Calculated properties

r2SCAN predicts that Ir3Si (I4/mcm) has an ε″ (interband, 0.5 eV) of 66, an ε″ (interband, 0.75 eV) of 47, an ε″ (interband, 1 eV) of 34, an ε″ (interband, 1.25 eV) of 27, an ε″ (interband, 1.5 eV) of 24 and an ε″ (interband, 2 eV) of 35.
r2SCAN predicts that Ti5Rh3 (P4/mmm) has an ε″ (interband, 3 eV) of 18 and an ε″ (interband, 5 eV) of 10.
r2SCAN gives Dy3Os (Pnma) an ε″ (interband, 0.5 eV) of 68, an ε″ (interband, 0.75 eV) of 48, an ε″ (interband, 1 eV) of 38, an ε″ (interband, 1.25 eV) of 26, an ε″ (interband, 1.5 eV) of 19 and an ε″ (interband, 2 eV) of 21.
r2SCAN predicts that TiVFe4 (F-43m) has an ε″ (interband, 0.5 eV) of 70, an ε″ (interband, 0.75 eV) of 67, an ε″ (interband, 1 eV) of 34, an ε″ (interband, 1.25 eV) of 34, an ε″ (interband, 1.5 eV) of 41 and an ε″ (interband, 2 eV) of 32.
r2SCAN predicts that PdAu3Al (C2/m) has an ε″ (interband, 3 eV) of 8.6 and an ε″ (interband, 5 eV) of 5.2.
r2SCAN predicts that YCu4Si3 (P4/mmm) has an ε″ (interband, 0.5 eV) of 39, an ε″ (interband, 0.75 eV) of 29, an ε″ (interband, 1 eV) of 19, an ε″ (interband, 1.25 eV) of 11, an ε″ (interband, 1.5 eV) of 10 and an ε″ (interband, 2 eV) of 10.
r2SCAN gives Y4RhSb (P21/m) an ε″ (interband, 0.5 eV) of 51, an ε″ (interband, 0.75 eV) of 37, an ε″ (interband, 1 eV) of 30, an ε″ (interband, 1.25 eV) of 24, an ε″ (interband, 1.5 eV) of 16 and an ε″ (interband, 2 eV) of 13.
r2SCAN gives Ca2Pd5Ga2Al (P4/mbm) an ε″ (interband, 0.5 eV) of 105, an ε″ (interband, 0.75 eV) of 61, an ε″ (interband, 1 eV) of 39, an ε″ (interband, 1.25 eV) of 29, an ε″ (interband, 1.5 eV) of 23 and an ε″ (interband, 2 eV) of 11.
r2SCAN predicts that Sr2Pt2Au (Immm) has an ε″ (interband, 0.5 eV) of 17, an ε″ (interband, 0.75 eV) of 17, an ε″ (interband, 1 eV) of 25, an ε″ (interband, 1.25 eV) of 20, an ε″ (interband, 1.5 eV) of 16 and an ε″ (interband, 2 eV) of 11.
r2SCAN gives Sr2ScIr4Ge3 (P-4m2) an ε″ (interband, 3 eV) of 15 and an ε″ (interband, 5 eV) of 7.4.
r2SCAN predicts that MgPd6Cu5 (Cmmm) has an ε″ (interband, 3 eV) of 9.5 and an ε″ (interband, 5 eV) of 5.8.
r2SCAN+rVV10 gives SrRhBi (P21/c) an ε″ (interband, 0.5 eV) of 22, an ε″ (interband, 0.75 eV) of 30, an ε″ (interband, 1 eV) of 31, an ε″ (interband, 1.25 eV) of 23, an ε″ (interband, 1.5 eV) of 21 and an ε″ (interband, 2 eV) of 15.